DFT results

DFT-HSE06 run on MgZn7Se8 (space group F-43m), Mo on Zn's site, an ordered alloy, on the 4b site with 4 Se neighbours at a mean 2.47 Å finished: distance from the Mo atom to its nearest neighbour, Se (charge -1) = 2.62 Å, displacement of the Mo atom from the lattice site (charge -1) = 0.11 Å